Relaxed structures from a DFT study of Mo on Ta's site at the 1/2⟨111⟩ screw dislocation in Ta (Im-3m)

They can include metastable forms and reference structures, such as a clean host or a free molecule. Learned potentials proposed many of the starting structures, and made any amorphous part.

The defect in the dipole's cell (MoTa404), relaxed in PBEsol with the first 222 atoms held:
405
Lattice="20.1175 -20.9409 1.3583 20.1175 20.9409 -1.3583 0 0 8.5265" pbc="T T T"
Ta 20.804 17.443 -1.094
Ta 27.516 10.471 -0.531
Ta 15.443 8.143 -0.408
Ta 23.479 8.151 -0.363
Ta 15.443 12.799 -0.393
Ta 23.48 12.792 -0.355
Ta 19.458 5.823 -0.274
Ta 19.456 10.471 -0.34
Ta 23.482 3.508 -0.218
Ta 19.46 15.12 -0.248
Ta 19.476 1.164 -0.065
Ta 19.476 19.778 -0.01
Ta 10.098 3.543 0.249
Ta 4.705 -1.177 0.336
Ta 30.21 1.193 0.26
Ta 30.211 5.833 0.265
Ta 36.921 -1.159 0.41
Ta 11.452 -3.509 0.509
Ta 14.115 5.815 0.529
Ta 26.17 8.152 0.489
Ta 14.104 10.471 0.475
Ta 26.17 12.791 0.496
Ta 26.166 3.521 0.641
Ta 18.118 8.146 0.607
Ta 22.138 10.472 0.596
Ta 18.118 12.797 0.62
Ta 8.746 1.156 0.714
Ta 32.955 1.214 0.72
Ta 22.137 5.828 0.661
Ta 22.138 15.115 0.682
Ta 31.557 -5.825 0.795
Ta 18.129 3.491 0.756
Ta 18.13 17.451 0.797
Ta 7.401 -5.836 0.891
Ta 14.124 1.143 0.868
Ta 22.152 1.173 0.875
Ta 3.366 -3.504 1.169
Ta 35.57 -3.484 1.158
Ta 7.351 -1.213 1.179
Ta 31.56 -1.156 1.185
Ta 28.863 8.154 1.301
Ta 28.854 3.51 1.389
Ta 12.771 8.145 1.365
Ta 12.771 12.797 1.38
Ta 12.771 3.489 1.484
Ta 24.823 5.833 1.543
Ta 16.779 10.472 1.513
Ta 24.824 10.471 1.48
Ta 10.095 -5.832 1.634
Ta 30.208 -3.543 1.65
Ta 10.096 -1.192 1.639
Ta 16.785 5.818 1.579
Ta 20.797 8.15 1.568
Ta 20.796 12.794 1.581
Ta 16.786 15.125 1.607
Ta 24.825 15.109 1.56
Ta 20.803 3.499 1.711
Ta 20.804 17.443 1.748
Ta 16.803 1.158 1.829
Ta 24.821 1.179 1.782
Ta 34.231 -5.815 1.916
Ta 6.049 -3.521 2.023
Ta 31.567 3.509 1.977
Ta 12.84 -1.213 2.105
Ta 28.862 -1.151 2.151
Ta 11.442 5.825 2.249
Ta 2.035 -1.172 2.281
Ta 34.24 -1.143 2.297
Ta 27.516 10.471 2.311
Ta 27.517 5.838 2.362
Ta 15.443 8.143 2.435
Ta 15.443 12.799 2.449
Ta 23.479 8.151 2.48
Ta 19.456 10.471 2.502
Ta 23.48 12.792 2.488
Ta 11.444 1.152 2.59
Ta 27.466 1.213 2.636
Ta 15.453 3.483 2.594
Ta 23.482 3.508 2.624
Ta 19.458 5.823 2.568
Ta 19.46 15.12 2.594
Ta 8.746 -8.153 2.663
Ta 8.739 -3.509 2.764
Ta 19.476 1.164 2.777
Ta 19.476 19.778 2.833
Ta 32.885 -3.49 2.888
Ta 30.21 1.193 3.102
Ta 10.098 3.543 3.091
Ta 30.211 5.833 3.107
Ta 4.705 -1.177 3.178
Ta 36.921 -1.159 3.252
Ta 26.17 8.152 3.331
Ta 14.104 10.471 3.317
Ta 26.17 12.791 3.339
Ta 11.452 -3.509 3.352
Ta 14.115 5.815 3.371
Ta 18.118 8.146 3.449
Ta 22.138 10.472 3.438
Ta 26.166 3.521 3.483
Ta 22.137 5.828 3.503
Ta 18.118 12.796 3.462
Ta 22.138 15.115 3.524
Ta 31.557 -5.825 3.637
Ta 8.746 1.156 3.556
Ta 32.955 1.214 3.562
Ta 18.129 3.491 3.598
Ta 18.13 17.451 3.639
Ta 7.401 -5.836 3.733
Ta 14.124 1.143 3.71
Ta 22.152 1.173 3.717
Ta 3.366 -3.504 4.011
Ta 35.569 -3.484 4
Ta 7.351 -1.213 4.021
Ta 31.56 -1.156 4.027
Ta 28.863 8.154 4.143
Ta 28.854 3.51 4.232
Ta 12.771 8.145 4.207
Ta 12.771 12.797 4.222
Ta 12.771 3.489 4.326
Ta 24.824 10.471 4.322
Ta 16.785 5.818 4.422
Ta 24.823 5.833 4.386
Ta 20.797 8.15 4.41
Ta 16.779 10.472 4.355
Ta 20.796 12.794 4.423
Ta 16.786 15.125 4.449
Ta 24.825 15.109 4.402
Ta 10.095 -5.832 4.476
Ta 30.208 -3.543 4.492
Ta 10.096 -1.192 4.481
Ta 24.821 1.179 4.624
Ta 20.803 3.499 4.553
Ta 20.804 17.443 4.59
Ta 16.803 1.158 4.671
Ta 34.231 -5.815 4.759
Ta 31.567 3.509 4.819
Ta 6.049 -3.521 4.865
Ta 12.84 -1.213 4.947
Ta 28.862 -1.152 4.993
Ta 2.035 -1.172 5.123
Ta 34.24 -1.143 5.139
Ta 11.441 5.825 5.091
Ta 27.517 5.837 5.204
Ta 27.516 10.471 5.153
Ta 15.443 8.143 5.277
Ta 23.479 8.151 5.322
Ta 19.456 10.471 5.344
Ta 15.443 12.799 5.292
Ta 23.48 12.792 5.33
Ta 11.444 1.152 5.432
Ta 15.453 3.483 5.436
Ta 19.458 5.823 5.41
Ta 19.46 15.12 5.436
Ta 8.746 -8.153 5.505
Ta 27.466 1.213 5.478
Ta 23.482 3.508 5.466
Ta 8.739 -3.509 5.606
Ta 19.476 1.164 5.619
Ta 32.885 -3.489 5.73
Ta 19.476 19.778 5.675
Ta 30.21 1.193 5.944
Ta 10.098 3.543 5.934
Ta 30.211 5.833 5.949
Ta 4.705 -1.177 6.02
Ta 36.921 -1.159 6.094
Ta 11.452 -3.509 6.194
Ta 14.115 5.815 6.213
Ta 26.17 8.152 6.173
Ta 14.104 10.471 6.159
Ta 26.17 12.791 6.181
Ta 26.166 3.521 6.325
Ta 22.137 5.828 6.345
Ta 18.118 8.146 6.291
Ta 22.138 10.472 6.28
Ta 18.118 12.796 6.304
Ta 8.746 1.156 6.398
Ta 32.955 1.214 6.405
Ta 18.129 3.491 6.441
Ta 22.138 15.115 6.365
Ta 31.557 -5.825 6.479
Ta 18.13 17.451 6.481
Ta 7.401 -5.836 6.575
Ta 14.124 1.143 6.553
Ta 22.152 1.173 6.559
Ta 35.569 -3.484 6.842
Ta 3.366 -3.504 6.854
Ta 7.351 -1.213 6.863
Ta 31.56 -1.156 6.869
Ta 12.771 8.145 7.049
Ta 28.863 8.154 6.985
Ta 28.854 3.51 7.073
Ta 12.771 12.797 7.063
Ta 12.771 3.489 7.168
Ta 24.823 5.833 7.227
Ta 16.779 10.472 7.197
Ta 24.824 10.471 7.163
Ta 24.825 15.109 7.244
Ta 10.095 -5.832 7.318
Ta 30.208 -3.543 7.334
Ta 10.096 -1.192 7.323
Ta 16.785 5.818 7.263
Ta 20.797 8.15 7.252
Ta 20.796 12.794 7.264
Ta 16.786 15.125 7.291
Ta 20.803 3.499 7.395
Ta 16.803 1.158 7.513
Ta 24.821 1.179 7.466
Ta 34.231 -5.815 7.6
Ta 6.049 -3.521 7.707
Ta 31.567 3.509 7.661
Ta 12.839 -1.213 7.789
Ta 28.862 -1.152 7.835
Ta 11.442 5.825 7.933
Ta 2.035 -1.172 7.965
Ta 34.24 -1.143 7.981
Ta 27.517 5.838 8.046
Ta 8.746 -8.153 8.347
Ta 11.444 1.152 8.274
Ta 27.466 1.213 8.32
Ta 15.453 3.483 8.277
Ta 8.739 -3.509 8.448
Ta 32.885 -3.489 8.572
Ta 11.429 10.471 -0.602
Ta 34.257 3.522 -0.124
Ta 6.075 5.816 -0.015
Ta 15.486 -1.18 0.116
Ta 10.094 8.146 0.263
Ta 27.535 -3.489 0.415
Ta 27.534 -8.144 0.532
Ta 11.442 -8.153 0.599
Ta 4.735 3.489 0.742
Ta 18.154 -1.172 1.024
Ta 26.181 -1.143 1.031
Ta 32.906 5.838 1.009
Ta 22.176 -3.49 1.145
Ta 8.748 5.827 1.104
Ta 18.168 -15.111 1.214
Ta 18.17 -5.83 1.234
Ta 22.183 -12.788 1.289
Ta 18.176 -10.471 1.313
Ta 22.184 -8.153 1.302
Ta 14.141 -3.52 1.258
Ta 14.135 -12.789 1.405
Ta 26.2 -10.47 1.42
Ta 14.135 -8.152 1.413
Ta 26.191 -5.815 1.372
Ta 3.385 1.161 1.49
Ta 10.096 -10.47 1.629
Ta 30.212 -8.145 1.635
Ta 35.602 1.179 1.562
Ta 20.83 -19.775 1.909
Ta 7.42 3.491 1.853
Ta 20.83 -1.166 1.965
Ta 16.822 -17.436 2.085
Ta 20.848 -15.117 2.146
Ta 16.824 -3.507 2.114
Ta 24.852 -3.486 2.149
Ta 31.562 8.155 2.078
Ta 20.849 -5.824 2.172
Ta 11.429 10.471 2.241
Ta 16.825 -12.787 2.253
Ta 24.859 -12.8 2.291
Ta 20.85 -10.47 2.279
Ta 16.826 -8.155 2.261
Ta 24.858 -8.141 2.306
Ta 12.793 -10.47 2.432
Ta 12.79 -5.837 2.38
Ta 6.065 1.144 2.444
Ta 28.876 -10.47 2.498
Ta 28.863 -5.825 2.493
Ta 38.272 1.174 2.46
Ta 34.258 3.523 2.718
Ta 6.072 5.818 2.826
Ta 23.502 -1.159 2.913
Ta 19.501 -17.437 2.993
Ta 19.503 -3.503 3.029
Ta 15.486 -1.18 2.959
Ta 23.514 -15.113 3.142
Ta 19.5 -12.808 3.143
Ta 10.092 8.146 3.105
Ta 15.485 -15.106 3.18
Ta 23.546 -10.47 3.209
Ta 19.5 -8.133 3.154
Ta 15.486 -5.835 3.197
Ta 23.515 -5.827 3.169
Ta 15.493 -10.47 3.269
Ta 27.534 -3.489 3.257
Ta 27.531 -12.794 3.36
Ta 11.444 -8.154 3.441
Ta 27.53 -8.147 3.375
Ta 4.735 3.488 3.584
Ta 32.906 5.838 3.85
Ta 22.175 -17.445 3.946
Ta 18.155 -1.174 3.866
Ta 26.182 -1.143 3.873
Ta 8.748 5.826 3.945
Ta 22.176 -3.495 3.986
Ta 18.168 -15.112 4.061
Ta 22.164 -12.751 4.138
Ta 18.169 -5.829 4.081
Ta 14.142 -3.522 4.1
Ta 14.14 -12.788 4.246
Ta 18.218 -10.471 4.162
Ta 22.164 -8.19 4.151
Ta 26.188 -5.818 4.213
Ta 26.2 -10.47 4.267
Ta 14.14 -8.152 4.254
Ta 3.384 1.162 4.332
Ta 35.601 1.178 4.404
Ta 10.095 -10.47 4.471
Ta 30.209 -8.145 4.478
Ta 7.42 3.492 4.695
Ta 20.829 -19.775 4.751
Ta 20.83 -1.166 4.807
Ta 16.824 -17.433 4.929
Ta 31.561 8.154 4.92
Ta 20.846 -15.106 4.989
Ta 20.847 -5.835 5.015
Ta 16.826 -3.51 4.958
Ta 24.852 -3.486 4.991
Ta 16.836 -12.785 5.096
Ta 24.853 -12.792 5.134
Mo 20.847 -10.471 5.083
Ta 16.837 -8.157 5.104
Ta 24.852 -8.149 5.149
Ta 11.43 10.471 5.083
Ta 12.79 -5.838 5.221
Ta 12.792 -10.47 5.273
Ta 28.872 -10.47 5.341
Ta 28.863 -5.825 5.334
Ta 6.065 1.144 5.287
Ta 38.272 1.175 5.302
Ta 34.259 3.522 5.56
Ta 6.071 5.818 5.668
Ta 19.502 -17.437 5.835
Ta 15.485 -1.179 5.801
Ta 23.501 -1.159 5.755
Ta 19.503 -3.504 5.872
Ta 10.094 8.147 5.947
Ta 15.485 -15.105 6.022
Ta 23.519 -15.122 5.976
Ta 19.535 -12.749 5.988
Ta 19.534 -8.193 6
Ta 15.486 -5.836 6.039
Ta 23.519 -5.819 6.003
Ta 15.483 -10.47 6.103
Ta 23.477 -10.471 6.052
Ta 27.534 -3.49 6.099
Ta 27.53 -12.795 6.202
Ta 27.53 -8.146 6.217
Ta 11.444 -8.153 6.283
Ta 4.737 3.485 6.428
Ta 18.154 -1.174 6.708
Ta 26.182 -1.143 6.715
Ta 32.906 5.838 6.692
Ta 22.175 -17.445 6.788
Ta 22.176 -3.495 6.829
Ta 8.748 5.827 6.787
Ta 18.173 -15.104 6.895
Ta 18.174 -5.838 6.916
Ta 14.142 -3.521 6.942
Ta 22.197 -12.811 6.982
Ta 18.149 -10.471 7.007
Ta 22.198 -8.13 6.993
Ta 14.139 -12.787 7.088
Ta 26.189 -10.47 7.1
Ta 14.139 -8.153 7.096
Ta 26.187 -5.817 7.055
Ta 3.385 1.16 7.173
Ta 35.602 1.179 7.246
Ta 10.095 -10.47 7.314
Ta 30.211 -8.146 7.32
Ta 7.422 3.491 7.537
Ta 20.829 -19.775 7.592
Ta 20.829 -1.165 7.648
Ta 16.825 -17.432 7.771
Ta 20.842 -15.116 7.832
Ta 16.826 -3.511 7.8
Ta 24.853 -3.482 7.834
Ta 31.559 8.154 7.763
Ta 16.828 -12.793 7.939
Ta 20.847 -10.471 7.885
Ta 16.829 -8.149 7.947
Ta 20.843 -5.825 7.858
Ta 24.862 -12.795 7.977
Ta 24.861 -8.146 7.992
Ta 12.788 -10.47 8.117
Ta 12.79 -5.838 8.063
Ta 6.065 1.145 8.129
Ta 38.271 1.172 8.144
Ta 28.871 -10.47 8.183
Ta 28.863 -5.826 8.176
Ta 23.502 -1.158 8.597
Ta 19.501 -17.441 8.676
Ta 19.502 -3.5 8.712
Ta 23.519 -15.122 8.823
Ta 19.513 -12.785 8.836
Ta 19.513 -8.157 8.849
Ta 15.481 -15.108 8.863
Ta 15.484 -10.47 8.95
Ta 23.518 -10.471 8.902
Ta 15.483 -5.833 8.88
Ta 23.519 -5.819 8.85
Ta 27.535 -12.797 9.044
Ta 22.175 -17.45 9.631
